DFT results

Compound	Space group	Case	Theory	Remark	Result	measured
ScGe2TaO6	Fm-3m	-	GGA-PBE	doubtful	directionally averaged hole effective mass (harmonic mean) 1.540 m₀	-
Al4Se3S	P3m1	-	r²SCAN+D3(BJ)	-	directionally averaged hole effective mass (harmonic mean) 0.549 m₀	-
MgSiO3	R32	-	LDA+U	doubtful	directionally averaged hole effective mass (harmonic mean) 2.683 m₀	-
KI	Pm-3m	-	r²SCAN	-	directionally averaged hole effective mass (harmonic mean) 0.852 m₀	-
paraelectric LiNbO3	R-3c	at 2.5 GPa	GGA-PBEsol	doubtful	directionally averaged hole effective mass (harmonic mean) 1.732 m₀	-
Hf3SiO8	Immm	-2.25% biaxial strain in the (100) plane	LDA	-	directionally averaged hole effective mass (harmonic mean) 1.647 m₀	-
Ba2ScNbO6	P4/mmm	(001) in-plane biaxial strain of -3%	optB88-vdW	doubtful	directionally averaged hole effective mass (harmonic mean) 1.626 m₀	-
BiInS2Te	Imm2	at 4 GPa	GGA-PBE	doubtful	directionally averaged hole effective mass (harmonic mean) 1.337 m₀	-
K2SnCSiO7	P2_1/m	-	GGA-PBE	doubtful	directionally averaged hole effective mass (harmonic mean) 5.172 m₀	-
Pb2FeH6	Fm-3m	-	GGA-PBE	doubtful	directionally averaged hole effective mass (harmonic mean) 4.149 m₀	-
TiSSe	P3m1	lattice parameters set to HfSSe values	r²SCAN+D3(BJ)	-	directionally averaged hole effective mass (harmonic mean) 0.218 m₀; Voigt–Reuss–Hill shear modulus 18.04 GPa; Hill-averaged Young's modulus 39.74 GPa; elastic tensor component C11 90.92 GPa; elastic tensor component C12 10.54 GPa	-
PbCdGeS4	I-4	-	GGA-PBEsol	-	directionally averaged hole effective mass (harmonic mean) 0.910 m₀	-
SiGe	I-4m2	(001) in-plane biaxial strain of -2.4%	GLLB-SC	-	directionally averaged hole effective mass (harmonic mean) 0.164 m₀	-
Cd6S3SeTe2	P3m1	(0001) in-plane biaxial strain of +4.5%	GGA-PBE	doubtful: the gap is so narrow that the bands may be inverted	directionally averaged hole effective mass (harmonic mean) 0.184 m₀	-
W3MoS5Se3	Pm	at 2 GPa	LDA	-	directionally averaged hole effective mass (harmonic mean) 0.730 m₀	-
CdS	P6_3mc	-	GGA-PBEsol	-	directionally averaged hole effective mass (harmonic mean) 0.289 m₀	CdS (phase not stated): hole mass 0.8 m_e (weighted average)
MgSn2ZnO4	P4/nmm	-	PBE+D3(BJ)	-	directionally averaged hole effective mass (harmonic mean) 0.738 m₀	-
Hf2PdPtGeSi	Pmm2	-	GGA-PBEsol	-	directionally averaged hole effective mass (harmonic mean) 0.436 m₀	-
CdInAlSe4	-	2D form, lattice parameters set to CdInAlS4 values	PBE+D3(BJ)	-	directionally averaged hole effective mass (harmonic mean) 0.445 m₀	-
LaPbAlTiO6	P4_2/mmc	(001) in-plane biaxial strain of -3%	mBJ	doubtful	directionally averaged hole effective mass (harmonic mean) 0.762 m₀	-
Tl2MgZnH6	Fm-3m	-	WC	doubtful	directionally averaged hole effective mass (harmonic mean) 0.492 m₀	-
LiPb2ReO6	Fm-3m	-	r²SCAN	-	directionally averaged hole effective mass (harmonic mean) 0.486 m₀; Voigt–Reuss–Hill shear modulus 42.55 GPa; Hill-averaged Young's modulus 112.8 GPa; elastic tensor component C11 144.0 GPa; elastic tensor component C12 89.56 GPa	-
Pb2SSe	P-3m1	-	LDA	-	directionally averaged hole effective mass (harmonic mean) 0.245 m₀	-
GeSi3	P3m1	-	GGA-PBEsol	doubtful: the gap is so narrow that the bands may be inverted	directionally averaged hole effective mass (harmonic mean) 0.203 m₀	-